Calculated properties

TaNb3As2P2 [Pmm2], ε_[001] = +2.4%, uniaxial | r²SCAN | mean atomic volume: 16.9 Å³ per atom
InGaAl3P5 [Imm2] | PET-MAD-S 1.6 (machine-learned potential) | mean atomic volume: 21.4 Å³ per atom
TaIrCo2 [P4/mmm], P = 10 GPa | PET-MAD-S 1.6 (machine-learned potential) | mean atomic volume: 12.4 Å³ per atom
Sn2SbS2Cl3 [Cmc21] | rev-vdW-DF2 | mean atomic volume: 28.1 Å³ per atom